{"formula": "BaSnO2", "sg": "P4mm", "xc": "optB88-vdW", "remark": "doubtful", "hole effective mass (harmonic mean over directions) [m_0]": 1.035}
{"formula": "InNbO4 (indium niobate)", "sg": "Cmmm", "case": "+2% (001) biaxial strain", "xc": "DFT (PBEsol)", "hole effective mass (harmonic mean over directions) [m_0]": 1.972, "E_strain [meV per atom]": 8.740, "average of the two in-plane principal stresses (tension taken as positive) [GPa]": 5.869}
{"formula": "SbFeO2F2", "sg": "C2/c", "case": "-1% (100) biaxial strain", "xc": "DFT (LDA)", "remark": "doubtful: the k-points may have missed a band edge, or a crossing of bands", "hole effective mass (harmonic mean over directions) [m_0]": 1.482}
{"formula": "ordered MgTe0.25Se0.75", "sg": "R3m", "xc": "DFT (PBE)", "hole effective mass (harmonic mean over directions) [m_0]": 0.505}
{"formula": "Sc2Ge2Se5", "sg": "P-3m1", "xc": "DFT (LDA)", "hole effective mass (harmonic mean over directions) [m_0]": 0.665, "G_Hill [GPa]": 25.57, "VRH Young's modulus [GPa]": 64.58, "C11 [GPa]": 109.7, "C12 [GPa]": 28.75}
{"formula": "TlAg3Se2", "sg": "C2/m", "case": "-0.8% (001) biaxial strain", "xc": "LAK", "remark": "doubtful", "hole effective mass (harmonic mean over directions) [m_0]": 0.427}
{"formula": "Ba2LaTaO6", "sg": "R-3", "case": "+1.5% (0001) biaxial strain", "xc": "DFT (r2SCAN)", "remark": "doubtful", "hole effective mass (harmonic mean over directions) [m_0]": 2.431}
{"formula": "2H-copper scandium oxide", "xc": "GLLB-SC", "remark": "doubtful", "hole effective mass (harmonic mean over directions) [m_0]": 5.053}
{"formula": "In2AlBN4", "sg": "Cm", "case": "with the lattice vectors of Ga2AlBN4", "xc": "DFT (r2SCAN)", "hole effective mass (harmonic mean over directions) [m_0]": 1.139}
{"formula": "KLaTi2O6", "sg": "Amm2", "xc": "DFT (PBE)", "remark": "doubtful", "hole effective mass (harmonic mean over directions) [m_0]": 1.361}
{"formula": "GaAl2BAs4", "sg": "Cm", "xc": "DFT (PBEsol)", "remark": "doubtful: the gap is so narrow that the bands may be inverted", "hole effective mass (harmonic mean over directions) [m_0]": 0.194}
{"formula": "YScB2O6", "sg": "R-3", "case": "under biaxial strain of +3% in the (0001) plane, other dimensions fixed", "xc": "DFT (r2SCAN)", "hole effective mass (harmonic mean over directions) [m_0]": 1.820, "E_strain [meV per atom]": 22.90, "average of the two in-plane principal stresses (tension taken as positive) [GPa]": 11.54}